Computed values

* alpha-Al2O3 (R-3c), Y on Al's site next to interstitial O, in its lowest form at each charge: DFT-HSE06 (remark: the supercell may bias an open shell's anisotropy; not checked against measurements) formation energy shift per percent of tensile biaxial (001) strain, q = +2, at EF = EV -572 meV/%, strain derivative of the defect formation energy for uniaxial stress along [100] (tensile strain positive), charge state +2, EF at the VBM, minimum over defect orientations -262 meV/%, maximum strain derivative of the defect formation energy over orientations, uniaxial tension along [100], charge state +2, Fermi level at the VBM -154 meV/%
* monoclinic HfO2 (P21/c), Lu on Hf's site next to Sn on Hf's site, in its lowest form at each charge: DFT-r2SCAN (remark: the supercell may bias an open shell's anisotropy; not checked against measurements) dE_f/dε for biaxial strain in the (001) plane, tension positive, q = 0 -62 meV/%, strain derivative of the defect formation energy under uniaxial tension along [100], charge state 0 -19 meV/%
* alpha-quartz SiO2, Li–Mg complex (Li(i)–Mg(Si)), in its lowest form at each charge: DFT-HSE06 (remark: the supercell may bias an open shell's anisotropy; not checked against measurements) dE_f/dε for biaxial strain in the (001) plane, tension positive, q = 0 -118 meV/%, strain derivative of the defect formation energy for uniaxial stress along [100] (tensile strain positive), charge state 0, minimum over defect orientations -83 meV/%, strain derivative of the defect formation energy for uniaxial stress along [100] (tensile strain positive), charge state 0, maximum over defect orientations -9 meV/%
* β-Ga2O3, Ge–C complex (Ge(Ga)–C(O)), in its lowest form at each charge: DD-r2SCAN (remark: the supercell may bias an open shell's anisotropy; not checked against measurements) dE_f/dε for biaxial strain in the (001) plane, tension positive, q = 0 -123 meV/%, strain derivative of the defect formation energy under uniaxial tension along [100], charge state 0 -22 meV/%
* monoclinic ZrO2 (P2_1/c, #14), O–Nb complex (O(i)–Nb(Zr)), in its lowest form at each charge: DFT-HSE06 (remark: the supercell may bias an open shell's anisotropy; not checked against measurements) formation energy shift per percent of tensile biaxial (001) strain, q = -2, at EF = EV 13 meV/%, strain coefficient of the formation energy for uniaxial stress along [100], tension positive, charge state q = -2, EF = VBM 23 meV/%
* beta-Si3N4 (P6_3/m, #176), Ti–C complex (Ti(Si)–C(Si)), in its lowest form at each charge: DD-r2SCAN (remark: the supercell may bias an open shell's anisotropy; not checked against measurements) formation energy shift per percent of tensile biaxial (001) strain, q = -1, at EF = EV -179 meV/%, strain derivative of the defect formation energy for uniaxial stress along [100] (tensile strain positive), charge state -1, EF at the VBM, minimum over defect orientations -190 meV/%, maximum strain derivative of the defect formation energy over orientations, uniaxial tension along [100], charge state -1, Fermi level at the VBM 49 meV/%
* cubic MgO (Fm-3m, #225), Ti–Ga complex (Ti(Mg)–Ga(Mg)), in its lowest form at each charge: DFT-HSE06 (remark: the supercell may bias an open shell's anisotropy; not checked against measurements) minimum dE_f/dε over defect orientations for biaxial tensile strain in the (001) plane, q = +1, EF at the VBM -55 meV/%, upper bound over defect orientations of the formation energy change per unit tensile biaxial strain in the (001) plane, charge +1, Fermi level at VBM -41 meV/%, strain derivative of the defect formation energy for uniaxial stress along [110] (tensile strain positive), charge state +1, EF at the VBM, minimum over defect orientations -40 meV/%, maximum strain derivative of the defect formation energy over orientations, uniaxial tension along [110], charge state +1, Fermi level at the VBM -13 meV/%